Computed values

We ran r2SCAN on tetragonal Ba4Ag2O (space group #139) and found that its wavelength of the reflectance dip is 500 nm and its dip reflectance is 20 %.
When hexagonal YTiGe3 (space group #194) is calculated with r2SCAN, the wavelength of the reflectance dip is 600 nm and the dip reflectance is 48 %.
We ran r²SCAN+rVV10 on orthorhombic Rb2CdGaSb2 (space group #72) and found that its wavelength of the reflectance dip is 530 nm and its dip reflectance is 40 %.
When tetragonal ScCo2Ni4 (space group #139) is calculated with r2SCAN, the wavelength of the reflectance dip is 510 nm and the dip reflectance is 59 %.
We ran r²SCAN+rVV10 on trigonal Y3Se2 (space group #164) and found that its wavelength of the reflectance dip is 410 nm and its dip reflectance is 16 %.
We ran r2SCAN on YMg4Ga2 (space group P42/mnm) and found that its wavelength of the reflectance dip is 440 nm and its dip reflectance is 57 %.
We ran r²SCAN+rVV10 on cubic La3FeSb (space group #221) and found that its wavelength of the reflectance dip is 720 nm and its dip reflectance is 43 %.
We ran r2SCAN on tetragonal TiTaPd (space group #129) and found that its wavelength of the reflectance dip is 740 nm and its dip reflectance is 54 %.
When triclinic C20H20F6O4PS8 (space group #2) is calculated with r²SCAN+rVV10, the wavelength of the reflectance dip is 670 nm and the dip reflectance is 6 %.
We ran r²SCAN+rVV10 on BaLa4S5 (space group C2/m) and found that its wavelength of the reflectance dip is 560 nm and its dip reflectance is 15 %.
We ran r²SCAN+rVV10 on rhombohedral CaYNi2 (space group #160) and found that its wavelength of the reflectance dip is 540 nm and its dip reflectance is 46 %.
When orthorhombic LaIrZn2 (space group #63) is calculated with r2SCAN, the wavelength of the reflectance dip is 440 nm and the dip reflectance is 49 %.
We ran r2SCAN on tetragonal Sr2Ni3ZnAs4 (space group #115) and found that its wavelength of the reflectance dip is 570 nm and its dip reflectance is 28 %.
When tetragonal CrZn2Ga (space group #123) is calculated with r2SCAN, the wavelength of the reflectance dip is 670 nm and the dip reflectance is 52 %.
We ran r2SCAN on cubic ordered Mg0.5Zn0.5Au (space group #225) and found that its wavelength of the reflectance dip is 650 nm and its dip reflectance is 71 %.
When ScCo3Si7 (space group R-3c) is calculated with r2SCAN, the wavelength of the reflectance dip is 450 nm and the dip reflectance is 48 %.